## InGaZnO4 (R3m) with Ta on 11.1% of the Zn sites (1.4×10²¹ cm⁻³), crystal with Ga and Zn in separate layers, periodic array of neutral dopants, at the undoped r2SCAN lattice, site symmetry m, no spin-orbit coupling
HSE06 on r2SCAN geometries results
remark: this method missed its lab check; another form is close in energy, and other methods may prefer it
computed change in the band gap (undoped host with as many electrons in jellium): -0.200 eV
rise of the absorption edge (undoped host with as many electrons in jellium): 1.808 eV
optical effective mass (undoped host with as many electrons in jellium): 0.593 m_e
unscreened plasma energy (undoped host with as many electrons in jellium): 2.52 eV

## H-terminated Ge(110) (one H per top Ge atom) with 6.6 H per nm² replaced by Br, reaction H(surface) + 1/2 Br2(g) → Br(surface) + 1/2 H2(g), A = 1.36 nm² per surface cell
rev-vdW-DF2//r2SCAN+rVV10 results
remark: r2SCAN+rVV10 missed its lab check on metals
mean reaction energy (from zero up to this coverage): -1.17 eV